Simulation summary

Compound & Space group & System & Functional & Remark & Formation energy with the Fermi level at midgap [eV] \\
\hline
Hf$_2$TeS$_6$ & C2/m, monoclinic & Nb dopant on a Hf site (NbHf), optimal growth conditions for forming the defect & r²SCAN+rVV10 with HSE06 band edges & further charges may be stable & 0.67 \\